compound	symmetry	method	average volume per atom [Å3/atom]
LiCaUBr6	P-31c	r²SCAN+U	32
Ba₆Mg₅In	Immm	r2SCAN	41
SrAg2PdCl6	P1	r²SCAN+rVV10	24
chromium(III) fluoride	R3̄	r²SCAN+U+rVV10	12
Ba₄Mg₃Au₂	C2/m	r2SCAN	36
Cl₃F	Cmc2₁	r²SCAN+rVV10	23
Ho2Co3Ge5	C2/c	r2SCAN	16
Tl₂CdBr₄	Pbam	r²SCAN+rVV10	32
Cs3PaTe4	Cmmm	r²SCAN+rVV10	46
YPd2GaSi	P4/nmm	r2SCAN	18
ZrTi7N8	Fm-3m	r2SCAN	10
RuRhZnGe	F4̄3m	r2SCAN	13
V₂Mo₃Cr₂	C2/m	r2SCAN	14
AgPb(SeO₃)₂	C2/c	r2SCAN	16
Ti₂CuAu	Pmma	r2SCAN	16
Cu(HSO4)2	P21/c	r²SCAN+U	11
Ni3Ga2Al2	R-3m	r2SCAN	13
GdInSe2	R-3m	r²SCAN+rVV10	29
VSb₃(PO₄)₆	P1	r²SCAN+U	13
Li2TlAlSe4	I-4	r²SCAN+rVV10	25
C₃₀H₃₄N₈O₈	P1̄	r²SCAN+rVV10	9
La₂RuRh₃Si₄	P4̄m2	r2SCAN	18
Sc2AuSe	Cmcm	r2SCAN	20
CdMn₃Br₈	R3̄m	r²SCAN+U+rVV10	27
Hf2Co	I4/mcm	r2SCAN	18
Fe4OF7	Cmc21	r²SCAN+U	12
Zr5Ru6Zn	Immm	r2SCAN	17
YPd3P2	C2/m	r2SCAN	16
V2Ru5P	Pbam	r2SCAN	13
C₂₂H₂₄N₄O₈	P1̄	r²SCAN+rVV10	9
LaPt₂Zn₉	I4₁/amd	r2SCAN	16
Sc₃Zn	Imma	r2SCAN	21